## NH₂O⁻ attack on Si(SiH₃)F₂-H (a cluster representing silicon) with Si–H cleavage in water, 3 further explicit waters, etchant at 1 mol/L, associative path
PBE0-D3(BJ)/SMD//B3LYP-D4 results
remark: this method missed its lab check
Gibbs energy of the reactant complex relative to the separated reactants (25 °C): 26.2 kJ/mol
Gibbs energy of the first intermediate relative to the separated reactants (adduct, 25 °C): -54.8 kJ/mol
Gibbs energy of the second transition state relative to the separated reactants (Si-O forms and H transfer, 25 °C): -11.1 kJ/mol
Gibbs energy of the second intermediate relative to the separated reactants (adduct, 25 °C): -30.3 kJ/mol
Gibbs energy of the third transition state relative to the separated reactants (Si-H breaks and H transfer, 25 °C): -10.1 kJ/mol
Gibbs energy of the product complex relative to the separated reactants (25 °C): -128.5 kJ/mol

## second intermediate in the aqueous cleavage of the Si-O bond of Si(OH)3-OH by HF2⁻, 4 further explicit waters, etchant at 1 mol/L, associative path; at this point: adduct
ωB97M-V/SMD//B3LYP-D4 results
Si-O Wiberg bond order (bond to the leaving group): 0.40
intrinsic atomic orbital charge on the central Si: 1.92 e
intrinsic atomic orbital charge on the leaving O: -0.73 e
Si-F Wiberg bond order (new bond): 0.50

## AlN(0001) with 3/4 ML of F (1 ML = one per top-layer Al atom), F atom (bonded to W; F-W 1.83 Å) of intact adsorbed WF6, coverage 1.00 per nm²
r2SCAN ΔSCF on r2SCAN+rVV10 geometries results
remark: its lab check passed, but had no case like this; the slab has an unscreened polarization field; the slab's own field lowers the top's lines by roughly 0.55 eV against the substrate's; a bond of the surface opens; less sure, as electrons probably drifted into a level that the hole pulls down
core-level F 1s binding energy (from the vacuum level of the adsorbate-free surface, calibrated to one measured line): 692.82 eV

## RhAl (space group Pm3̄m), Sn diffusion via vacancies, on Al's site, paired with a vacancy of Al
r²SCAN results
remark: not checked against measurements; activation energies built on it missed their lab check
migration barrier (in all three dimensions): 2.39 eV
top of the highest hop in which the guest moves (above the lowest guest-vacancy pair): 2.39 eV

## h-BN (space group P6₃/mmc), Mg substitutional on B (Mg_{B}), net spin 2 μB at charge +1 and 1 μB at charge 0
HISS results
remark: it has rearranged away from the named sites; such values missed their lab check
emission width at 0 K (electron capture at charge +1): 0.57 eV

## amorphous Ga-Zn oxide (Ga:Zn = 1:5), O atom (of a hydroxyl; neighbours Zn at 1.97 Å (which has 4 O), Zn at 2.04 Å (4 O), Zn at 2.12 Å (5 O); H at 0.987 Å; 0.99 Å from the defect) at interstitial H (charge +1; as a hydroxyl; nearest metals Zn at 2.4 Å, Zn at 2.4 Å, Zn at 2.5 Å, Zn at 2.5 Å and Zn at 2.7 Å)
r2SCAN with a full core hole results
remark: such values missed their lab check; a learned potential made the glass
shift of the onset of the O K-edge absorption (relative to the same atom without the defect): 1.73 eV
shift of the centroid of the O K-edge absorption (relative to the same atom without the defect): 0.62 eV

## cubic diamond (C), C-Mg pair (Cᵢ–Mg_{C}), charge -2, C1 but nearly Cs symmetry, atom: the defect's C, with 4 C and 1 Mg as neighbours
r²SCAN results
remark: the defect has a further local mode, which wasn't calculated
single-atom (Einstein) wavenumber (stiffest axis, with all other atoms held): 1125 cm-1
single-atom (Einstein) wavenumber (middle axis, with all other atoms held): 956 cm-1
single-atom (Einstein) wavenumber (softest axis, with all other atoms held): 905 cm-1

## Ti_6 cluster supported on bare rutile TiO₂(110), unreacted with the surface
r2SCAN+rVV10 results
remark: this method missed its lab check; a larger cell may hold a lower, longer shape; rests on an intact structure that is metastable against reacting with the surface; depends on the slab's thickness; the flat form isn't level
energy of the heaped or upright form less the flat-lying form: -0.03 eV

## clean rhodium (111) surface, ordered monolayer of the carboxylic acid C12H24O2 (R-COOH → RCOO* + ½ H2, R = undecyl), 5.36 molecules per nm², 1 per cell
r2SCAN+rVV10 on rev-vdW-DF2 geometries results
remark: not checked against measurements
reaction energy per molecule (from the uncoated surface and the gas, negative if favourable): -1.83 eV
work function of the uncoated surface: 5.25 eV

## β-Ga₂O₃ (space group C2/m), Zn interstitial (Znᵢ), charge +2, no free-carrier scattering, 1e20 defects/cm³
r2SCAN + T-matrix and Boltzmann transport results
remark: this method missed its lab check on dopants that give free carriers; the defect's scattering is probably a little low; the longest shear waves are probably too slow
mean phonon-defect scattering rate from the force-constant change alone (1 THz): 0.96 ns⁻¹

## bare cubic TaN(100), distorted, etch step O2(g) → 2 O (each on 1 Ta) (O2 breaking its O-O bond), 1.54 nm² cell
r2SCAN+rVV10 results
remark: the ideal slab's distortion is peculiar to this cell
zero-point correction to the adsorption energy before reaction: 0.07 eV
zero-point correction to the reaction energy (from the separated reactants to the product): 0.07 eV

## low-density amorphous InGaZnO₄ (4.75 g/cm³), Ga atom (neighbours O at 1.85, 1.88, 1.90 and 1.92 Å; H at 1.91 Å; nearest metal Ga at 3.02 Å; 1.91 Å from the defect) at an O vacancy with one H 4.1 Å away (charge 0; as H on metal; the missing O was bonded to 1 In and 2 Ga; the metals nearest to the vacant site are In at 1.7 Å, Ga at 2.3 Å, Zn at 2.3 Å, Zn at 3.8 Å and Ga at 3.8 Å)
LAK on r2SCAN geometries results
remark: not checked against measurements; a learned potential made the glass; the isotropic part lacks core polarization; this form is never the stable one in HSE06
isotropic ⁶⁹Ga hyperfine coupling: 60.1 MHz
principal ⁶⁹Ga hyperfine value (smallest in size): 56.2 MHz
principal ⁶⁹Ga hyperfine value (middle in size): 56.5 MHz
principal ⁶⁹Ga hyperfine value (largest in size): 67.7 MHz

## baddeleyite-type HfO₂, vacancy-W pair (v_{Hf}–W_{Hf}), charge -1, spin 1/2, about C1 symmetry, nucleus: O with 3 Hf at 2.05 to 2.15 Å, 2.57 Å from the atom with the most spin
DD-PBE0 on HSE06 geometries results
remark: this charge is never the stable one
isotropic ¹⁷O hyperfine coupling a: -13.3 MHz
axial ¹⁷O hyperfine coupling b (A∥ = a + 2b): -11.7 MHz
quadrupole coupling eQVzz/h of ¹⁷O: -0.96 MHz
net spin on the atom (in its Voronoi cell): 0.066 electrons

## pristine Mo(110), band of the antisymmetric C-H stretch of CH3 bonded to Si (2 modes per cell) at the reacting site after the step SiMe3(NMe2) → SiMe3* + NMe2*, 1.1 nm² cell
rev-vdW-DF2 results
remark: such values missed their lab check in r2SCAN+rVV10; the product may have lower forms
harmonic wavenumber (intensity-weighted mean): 2998 cm-1

## bare GaAs (110) substrate, Cl atom (bonded to Ti, and to Ga of the surface; one of 2 alike) of intact adsorbed TiCl4, coverage 0.74 per nm²
HSE06 ΔSCF on r2SCAN+rVV10 geometries results
remark: not checked against measurements
core-level Cl 2p3/2 binding-energy shift (relative to Cl bonded to Ti in gaseous TiCl4): -2.31 eV

## SiGe (F-43m) with Zn on 1.56% of the Si sites (3.7×10²⁰ cm⁻³), ordered alloy, periodic array of neutral dopants, at the undoped r2SCAN lattice, no spin-orbit coupling
r²SCAN results
remark: not checked against measurements
number of free holes per dopant: 2

## bare WC(0001), ending in W, ordered monolayer of the carboxylic acid C9H18O2 (R-COOH → RCOO* + ½ H2, R = octyl), 3.9 molecules per nm², 2 per cell
rev-vdW-DF2 results
remark: not checked against measurements
work function of the uncoated surface: 5.13 eV

## the gas-phase dissociative electron attachment e⁻ + WO2(NEt2)2 → WO2(NEt2) + NEt2⁻
r2SCAN-D4//ωB97X-D3(BJ) results
remark: not checked against measurements
thermochemical threshold energy at 0 K: 3.12 eV

## the transition state of the gas-phase protolysis Si(CH3)2(OCH3)2 + CH3OH → Si(CH3)(OCH3)3 + CH4, singlet path
ωB97X-D3(BJ) results
H-C distance (forming bond): 1.50 Å
H-C Mayer bond order (forming bond): 0.34

## the reaction Co(CO)3(NO)* → Co(CO)3* + NO* on Co/Si-terminated CoSi(100) precovered with 5.1 CH3 per nm², 1.17 nm² cell
optB88-vdW//rev-vdW-DF2 results
remark: the same calculation in rev-vdW-DF2 missed its lab check on clean surfaces' barriers; the surface itself rearranges; the layer rearranges into a higher form than its reference, and a lower one may exist; an adsorbed state may be short-lived; the barrier may be too high, as the path starts above the reactants' lowest state; the saddle has no imaginary mode on a rigid slab; further bonds break past the saddle
activation barrier from the adsorbed reactant: 0.45 eV

## the gas-phase protolysis MoI4 + CH3CH(CH3)OH → Mo(CH3CH(CH3)O)I3 + HI
PW6B95-D3(BJ)//ωB97X-D3(BJ) results
remark: the same calculation in ωB97M-V missed its lab check on transition metals' reaction enthalpies
reaction enthalpy at 298 K: 19.3 kJ/mol

## cubic Y2O3 (space group Ia-3), Al on Y's site next to F on O's site, in its lowest form at each charge
r²SCAN results
remark: not checked against measurements
relaxation volume (charge 0): -10.4 Å³

## the reaction Ru(EtCp)(dmpd)* → Ru(CH3C(CH)CHC(CH2)CH3)(EtCp)* + H* on Ru(0001) precovered with 7.5 CO per nm², 1.59 nm² cell, dmpd: 2,4-dimethylpentadienyl
harmonic transition-state theory on r2SCAN+rVV10//rev-vdW-DF2 results
remark: the same calculation in rev-vdW-DF2 missed its lab check on clean surfaces' barriers; any barrier to entering the layer is left out; may be too fast, as any rise to the separated fragments isn't counted
log10 of the reaction probability per collision from the gas (300 °C, if the layer doesn't block it): 0.0

## β-Si₃N₄(0001) slab capped with 6.0 OH/nm² and 6.0 NH/nm², etch step (*N)SiF3 + HF(g) + HF(g) → *NH + HF(g) + SiF4(g) (HF breaking the last Si-N back bond, with a second HF as the proton's relay; once the site has reacted with 2 HF), 1.50 nm² cell
HSE06-D3(BJ)//r2SCAN+rVV10 results
remark: r2SCAN+rVV10 missed its lab check on barriers; the adsorbed state has already changed a bond; the surface is metastable, as it has a lower form
activation barrier (from the adsorbed state): 1.66 eV

## subsurface interstitial N under the W(100) surface, 1.2 N atoms/nm², most stable site up to 2.15 Å deep
r2SCAN+rVV10 on rescaled rev-vdW-DF2 geometries results
remark: the same calculation in rev-vdW-DF2 missed its lab check on pure metals
absorption energy (N taken from gaseous NH3 minus 3/2 H2, negative if exothermic): 1.40 eV
energy relative to N on the surface: 2.57 eV

## Si(111) with one H on each top Si atom, etch step Br2(g) → Br (on a further H) + Br (on a further Si), with the surface's Si-Si and Si-H parted, which frees HBr, with the surface's Si-H formed (the first reaction of Br2 near the Si-Si back bond of (*Si)2SiBr2; once the site has reacted with 1 HBr), 1.15 nm² cell
transition-state theory on RPBE//r2SCAN+rVV10 results
remark: r2SCAN+rVV10 missed its lab check on barriers; another bond may react more easily
log10 of the rate of crossing the barrier in s⁻¹ (from the gas at 1 Torr, per free site, 25 °C): -14.7
log10 of the rate of crossing the barrier in s⁻¹ (from the gas at 1 Torr, per free site, 250 °C): -7.6
log10 of the rate of crossing the barrier in s⁻¹ (from the gas at 1 Torr, per free site, 600 °C): -3.7

## a-In-Zn-O (cation ratio In:Zn = 2:1), O atom (bonded to 3 In and 1 Zn at 2.13 to 2.30 Å), defect-free, quenched sample 3
HSE06 on r2SCAN geometries results
remark: such values missed their lab check; a learned potential made the glass
quadrupole coupling C_Q of ¹⁷O: 2.84 MHz

## interstitial oxygen close to the interface of o-Hf₀.₅Zr₀.₅O₂(100) with amorphous Al₂O₃, 0.6 Å into the orthorhombic Hf0.5Zr0.5O2 from interface 1, bonded to 1 Hf + 1 O + 1 Zr at charge 0, bonded to 2 Al + 1 Hf + 1 Zr at charge -2
r²SCAN results
remark: one site in one model; the defect moves or rebonds away from this site; its depth differs with its charge; the same calculation in HSE06 missed its lab check
effective correlation energy U (charge -1): -0.63 eV

## La₂Hf₂O₇ (amorphous), reaction La-O + NH3 → La-NH2 + H-O of one molecule with one La-O bond, lowest found in a search over such bonds
r2SCAN on r2SCAN+rVV10 geometries results
remark: the same calculation in r2SCAN+rVV10 missed its lab check on reaction energies; a learned potential made the glass; the search is unsure in glasses with a metal; the energy may include a settling of the glass
reaction energy (from the free gas and the empty glass, negative if favourable): 0.13 eV

## bare Ta(110), reaction F* + SiF3* → SiF4 (ligand's removal by a reducing agent's fragment; following SiF4 → SiF3* + F*; the grafted Si is bonded to three Ta of the surface), 1.23 nm² cell
transition-state theory on RPBE//r2SCAN+rVV10 results
remark: not checked against measurements; its electronic state is in doubt; the products lie above the transition state
log10 of the rate constant of crossing the barrier in s⁻¹ (100 °C): 1.0
log10 of the rate constant of crossing the barrier in s⁻¹ (200 °C): 3.6
log10 of the rate constant of crossing the barrier in s⁻¹ (300 °C): 5.3
log10 of the rate constant of crossing the barrier in s⁻¹ (400 °C): 6.5

## HfSiO₄ (space group I4₁/amd), Co substitutional on Hf (Co_{Hf}), charge 0, spin 5/2, about Cs symmetry, nucleus: Hf with 8 O at 2.08 to 2.28 Å, 3.84 Å from the atom with the most spin
r2SCAN on HSE06 geometries results
remark: hardly checked against measurements for such a metal; the isotropic part lacks core polarization
isotropic ¹⁷⁷Hf hyperfine coupling a: -3.27 MHz
axial ¹⁷⁷Hf hyperfine coupling b (A∥ = a + 2b): -0.07 MHz

## 4H-SiC, Si-Ga pair (Si_{C}–Ga_{Si}), 4H polytype, charge 0, spin 1/2, on the hexagonal site of Si and the quasi-cubic site of C, about Cs symmetry, nucleus: C with 4 Si at 1.86 to 1.89 Å, 6.19 Å from the atom with the most spin, mean of 2 alike
r2SCAN on HSE06 geometries results
remark: in a test radical the isotropic part was over 25% off the all-electron value
isotropic ¹³C hyperfine coupling a: 9.19 MHz
axial ¹³C hyperfine coupling b (A∥ = a + 2b): 3.49 MHz